tungsten disulfide, free-standing 2D crystal, isotropic in-plane strain of +1% by r2SCAN meta-GGA → IP 5.84 eV
Bi5SbS9, free-standing 2D crystal, isotropic in-plane strain of +3% by DFT (PBE) → IP 6.27 eV